First-principles data

Formula	Case	Functional	Remark	Result
amorphous mixed oxide of indium, gallium and zinc in the atomic proportions 1:1:4	O atom (bonded to 1 Ga and 3 Zn at 1.87 to 2.06 Å), pristine structure from quench run 2	LAK on r2SCAN geometries	such values missed their lab check; a learned potential made the glass	¹⁷O NMR quadrupolar coupling parameter C_Q -2.70 MHz
aqueous equilibrium [VF6]⁻ + F⁻ ⇌ [VF7]²⁻	-	LC-ωPBE-D3(BJ)/SMD//B3LYP-D4 with no outer waters	the same calculation in ωB97M-V/SMD missed its lab check; the method's mean absolute error on like measurements is 8.8 log units	lg K for complex formation at 25 °C -10.4
wz-GaN:Mg,Mo with 25% Mg and 8.33% Mo as percentages of all cation sites	relaxed lattice parameters and positions (zero stress), one Ga<sub>32</sub>Mg<sub>12</sub>Mo<sub>4</sub>N<sub>48</sub> SQS, no configurational averaging	r2SCAN+rVV10	-	effective coordination number around Ga 3.8; mean bond distance of Ga to its bonded neighbours 1.942 Å; effective coordination number around Mo 3.9; mean bond distance of Mo to its bonded neighbours 1.866 Å; effective coordination number around Mg 3.8; mean bond distance of Mg to its bonded neighbours 2.051 Å
gas-phase dissociative ionization e⁻ + TiCl3(NHtBu) → TiCl3⁺ + NHtBu + 2 e⁻	-	r2SCAN-D4//ωB97X-D3(BJ)	not checked against measurements	thermochemical reaction threshold ΔE(0 K) 12.10 eV